Computed values

Calculations on NaHg2I5 (P1) with r2SCAN+rVV10 yield a ⟨V_Bader⟩(Na) of 10.3 Å3, a ⟨V_Bader⟩(Hg) of 28.4 Å3 and a ⟨V_Bader⟩(I) of 49.8 Å3.
Calculations on V-phase Sc2AlSi2 with r²SCAN yield a ⟨V_Bader⟩(Sc) of 11.4 Å3, a ⟨V_Bader⟩(Al) of 13.5 Å3 and a ⟨V_Bader⟩(Si) of 25.2 Å3.
With r2SCAN+U, we obtain for cobalt(III) phosphate (Pna2_1) a ⟨V_Bader⟩(Co) of 9.9 Å3, a ⟨V_Bader⟩(P) of 2.8 Å3 and a ⟨V_Bader⟩(O) of 18.3 Å3.
Calculations on Cs3Tl2Br9 (P-3m1) with r2SCAN+rVV10 yield a ⟨V_Bader⟩(Cs) of 38.6 Å3, a ⟨V_Bader⟩(Tl) of 19.6 Å3 and a ⟨V_Bader⟩(Br) of 37.4 Å3.
With r2SCAN+rVV10, we obtain for LaCuSnSe3 (P2_1/m) a ⟨V_Bader⟩(La) of 21.9 Å3, a ⟨V_Bader⟩(Cu) of 13.6 Å3, a ⟨V_Bader⟩(Sn) of 23.5 Å3 and a ⟨V_Bader⟩(Se) of 31.4 Å3.
With r²SCAN, we obtain for La4As2O4S5 (P1) a ⟨V_Bader⟩(La) of 19.9 Å3, a ⟨V_Bader⟩(As) of 20.6 Å3, a ⟨V_Bader⟩(O) of 13.4 Å3 and a ⟨V_Bader⟩(S) of 28.2 Å3.
With r2SCAN+rVV10, we obtain for C16H13N3O2 (P-1) a ⟨V_Bader⟩(C) of 10.0 Å3, a ⟨V_Bader⟩(H) of 6.5 Å3, a ⟨V_Bader⟩(O) of 16.7 Å3 and a ⟨V_Bader⟩(N) of 12.6 Å3.
With r²SCAN, we obtain for Rb2Li3GaO4 (Ibam) a ⟨V_Bader⟩(Rb) of 23.6 Å3, a ⟨V_Bader⟩(Li) of 2.9 Å3, a ⟨V_Bader⟩(Ga) of 8.9 Å3 and a ⟨V_Bader⟩(O) of 17.6 Å3.
Calculations on C12H10Hg (P21/c) with r2SCAN+rVV10 yield a ⟨V_Bader⟩(Hg) of 27.4 Å3, a ⟨V_Bader⟩(C) of 11.3 Å3 and a ⟨V_Bader⟩(H) of 6.4 Å3.
With r²SCAN, we obtain for Dy2Co2Al (Immm) a ⟨V_Bader⟩(Dy) of 17.4 Å3, a ⟨V_Bader⟩(Co) of 20.7 Å3 and a ⟨V_Bader⟩(Al) of 16.2 Å3.
With r2SCAN+U, we obtain for CuV6O15 (P1) a ⟨V_Bader⟩(Cu) of 13.1 Å3, a ⟨V_Bader⟩(V) of 6.8 Å3 and a ⟨V_Bader⟩(O) of 13.9 Å3.
Calculations on Rb2AgF6 (I4/mmm) with r²SCAN yield a ⟨V_Bader⟩(Rb) of 25.0 Å3, a ⟨V_Bader⟩(Ag) of 10.7 Å3 and a ⟨V_Bader⟩(F) of 16.0 Å3.
Calculations on Ba2MgPtO6 (Fm-3m) with r²SCAN yield a ⟨V_Bader⟩(Ba) of 21.0 Å3, a ⟨V_Bader⟩(Mg) of 4.6 Å3, a ⟨V_Bader⟩(Pt) of 10.8 Å3 and a ⟨V_Bader⟩(O) of 12.5 Å3.
With r²SCAN, we obtain for MoRh4Pt2 (P1) a ⟨V_Bader⟩(Mo) of 12.1 Å3, a ⟨V_Bader⟩(Rh) of 14.0 Å3 and a ⟨V_Bader⟩(Pt) of 16.2 Å3.
Calculations on DyZn3 (Pnma) with r²SCAN yield a ⟨V_Bader⟩(Dy) of 17.3 Å3 and a ⟨V_Bader⟩(Zn) of 18.0 Å3.
With r2SCAN+rVV10, we obtain for C7H14ClNS2Sn (P-1) a ⟨V_Bader⟩(N) of 10.7 Å3, a ⟨V_Bader⟩(H) of 6.6 Å3, a ⟨V_Bader⟩(Sn) of 16.7 Å3, a ⟨V_Bader⟩(C) of 9.6 Å3, a ⟨V_Bader⟩(S) of 29.5 Å3 and a ⟨V_Bader⟩(Cl) of 34.2 Å3.
Calculations on Rb3NpF7 (Cm) with r2SCAN+U yield a ⟨V_Bader⟩(Rb) of 26.2 Å3, a ⟨V_Bader⟩(Np) of 16.4 Å3 and a ⟨V_Bader⟩(F) of 17.2 Å3.
Calculations on AuScGeS3 (Cmcm) with r²SCAN yield a ⟨V_Bader⟩(Au) of 23.7 Å3, a ⟨V_Bader⟩(Sc) of 10.1 Å3, a ⟨V_Bader⟩(Ge) of 16.4 Å3 and a ⟨V_Bader⟩(S) of 25.0 Å3.
With r²SCAN, we obtain for Fe4Ni5Pt4 (I4/m) a ⟨V_Bader⟩(Fe) of 9.9 Å3, a ⟨V_Bader⟩(Ni) of 11.3 Å3 and a ⟨V_Bader⟩(Pt) of 17.2 Å3.
Calculations on C14H12BrNO2 (Pc) with r2SCAN+rVV10 yield a ⟨V_Bader⟩(C) of 9.9 Å3, a ⟨V_Bader⟩(H) of 6.0 Å3, a ⟨V_Bader⟩(O) of 15.8 Å3, a ⟨V_Bader⟩(N) of 14.2 Å3 and a ⟨V_Bader⟩(Br) of 36.4 Å3.
Calculations on Y2Pd3ZnSn4 (P-4m2) with r²SCAN yield a ⟨V_Bader⟩(Y) of 17.6 Å3, a ⟨V_Bader⟩(Pd) of 23.2 Å3, a ⟨V_Bader⟩(Zn) of 16.3 Å3 and a ⟨V_Bader⟩(Sn) of 23.4 Å3.
Calculations on CsReO2F4 (P-42_1m) with r2SCAN+rVV10 yield a ⟨V_Bader⟩(Cs) of 37.3 Å3, a ⟨V_Bader⟩(Re) of 8.7 Å3, a ⟨V_Bader⟩(O) of 18.6 Å3 and a ⟨V_Bader⟩(F) of 16.1 Å3.
Calculations on ZrPd6Zn5 (Cmmm) with r²SCAN yield a ⟨V_Bader⟩(Zr) of 12.5 Å3, a ⟨V_Bader⟩(Pd) of 17.4 Å3 and a ⟨V_Bader⟩(Zn) of 11.9 Å3.
With r2SCAN+rVV10, we obtain for Sr3BiAs (Pmmn) a ⟨V_Bader⟩(Sr) of 22.7 Å3, a ⟨V_Bader⟩(Bi) of 64.1 Å3 and a ⟨V_Bader⟩(As) of 47.1 Å3.